First-principles data

silanol-terminated SiO2(101) in the α-cristobalite structure, αOH = 4.9 OH/nm² (single silanols only), reaction O-VO(OiPr)2* → O-VHO(OiPr)* + Me2C=O (β-hydride elimination; following O-H* + VO(OiPr)3 → O-VO(OiPr)2* + iPrOH; the grafted V is bonded to one O of the surface), 1.63 nm² surface cell / r²SCAN+rVV10 / interatomic distance of the newly created V-H bond in the reaction product 1.62 Å